Computed values

When Sn5Ge3O8 (space group Imm2) (+2.25% biaxial strain in the (001) plane, other dimensions held) is calculated with r²SCAN (remark: doubtful), the directional harmonic mean hole mass ⟨1/mh*⟩⁻¹ is 1.478 m_e.

We ran r²SCAN+D3(BJ) on MgSn5O6 (space group P4mm) and found that its directional harmonic mean hole mass ⟨1/mh*⟩⁻¹ is 1.238 m_e.

When GaInY6N8 (space group C2/m) is calculated with LDA, the directional harmonic mean hole mass ⟨1/mh*⟩⁻¹ is 0.619 m_e.

We ran GGA-PBE on Li2Cs2TeSe3 (space group P3m1) (external pressure of 0.5 GPa) (remark: doubtful) and found that its directional harmonic mean hole mass ⟨1/mh*⟩⁻¹ is 1.319 m_e.

We ran PBE+D3(BJ) on NaBCl4 (space group Cmcm) and found that its directional harmonic mean hole mass ⟨1/mh*⟩⁻¹ is 2.612 m_e.

We ran GGA-PBE on vacancy-ordered double perovskite cesium chlorostannate (space group Fm-3m) (remark: doubtful) and found that its directional harmonic mean hole mass ⟨1/mh*⟩⁻¹ is 2.245 m_e.

We ran GGA-PBEsol on a sheet of PtHf2S5Se and found that its directional harmonic mean hole mass ⟨1/mh*⟩⁻¹ is 0.307 m_e.

When YLi2Te2F (space group Cmmm) is calculated with MS2, the directional harmonic mean hole mass ⟨1/mh*⟩⁻¹ is 0.472 m_e.

When ordered Sc0.8In0.2N (space group Immm) (uniaxially strained by +2.4% along [001], zero transverse strain) is calculated with GLLB-SC, the directional harmonic mean hole mass ⟨1/mh*⟩⁻¹ is 0.467 m_e.

We ran GGA-PBE on CdMgSTe (space group R3m) and found that its directional harmonic mean hole mass ⟨1/mh*⟩⁻¹ is 0.268 m_e.

We ran mBJ on GaAlBN3 (space group P3m1) (at 2.5 GPa) and found that its directional harmonic mean hole mass ⟨1/mh*⟩⁻¹ is 0.665 m_e.

When a sheet of gallium mononitride is calculated with GGA-PBE, the directional harmonic mean hole mass ⟨1/mh*⟩⁻¹ is 1.234 m_e.